Calculated properties

formula; symmetry; system; functional; remark; result
In2Hf; P4/mmm; Ge(In) center, substituted fraction x = 1/16; r2SCAN meta-GGA; -; substitution energy -0.16 eV
PtCo2W; I-4m2; (100) slab, 3.7 Å slab; HSE06 hybrid DFT; -; calculated band gap 0.00 eV
YGe; C2/c; C(i)× center, 32-atom supercell; r2SCAN meta-GGA; -; largest shift of a host atom 0.241 Å
Ba2N6BrCl; Pm; -; HSE06+BSE; -; median energy of the optical transitions 8.550 eV
pyrophyllite dehydroxylate (Al2Si4O11); -; -; r2SCAN+D3(BJ); -; formation energy -3.13 eV per atom
SnGeTe3; P-31m; Sn(Ge)× center, 30-atom supercell; DFT-LDA; -; density of states within about 0.4 eV of the Fermi level 0.333 states/eV per atom
AgMgKSe2; Cmme; K(Ag)× center, 30-atom supercell, referenced to the pure elements; HSE06 hybrid DFT; doubtful: it includes the strain energy of another functional's geometry; formation energy -0.83 eV
CuInHf2O6; R3; neutral In vacancy, 40-atom cell; r2SCAN+D3(BJ); doubtful; "net spin moment of the cell 3 μB; largest spin moment on one atom 0.609 μB"
W2Cr3Sc; Cm; -; PET-OMat-S (machine-learned potential); -; volume 14.5 Å³ per atom
Cs2TeCl4I2; I4/mmm; -; DFT (PBEsol); -; "onset of strong absorption (10 per μm) 2.092 eV; reflectance at 589 nm 30.31 %; refractive index at 589 nm 3.362; extinction coefficient at 589 nm 0.520; refractive index at 193 nm 2.226; extinction coefficient at 193 nm 0.728"
FeWBaP2; I-4m2; (100) slab, 3.8 Å slab; r2SCAN meta-GGA; -; magnetic moment 0.51 μB per atom
MoYN3; P2_1/m; (110) slab, 11.9 Å slab; DFT-LDA; -; electron affinity 4.49 eV
layered MoLiO2; R-3m; Li(Mo)× center, 28-atom supercell; HISS; -; density of states within about 0.4 eV of the Fermi level 0.117 states/eV per atom
NbAlO4; C2/c; H(i)× center, 24-atom supercell, referenced to the pure elements; rev-vdW-DF2; doubtful: it includes the strain energy of another functional's geometry; formation energy 1.13 eV
infinite-layer CuSrO2; P4/mmm; Ni(Cu) center, substituted fraction x = 1/8; HSE06 hybrid DFT; -; "density of states within about 0.4 eV of the Fermi level 0.000 states/eV per atom; largest spin moment on one atom 0.669 μB"
AlGaAs2; Pm; V(Ga)× center (site 1 of 3), 48-atom supercell, referenced to the pure elements; HSE06 hybrid DFT; doubtful: it includes the strain energy of another functional's geometry; formation energy 4.69 eV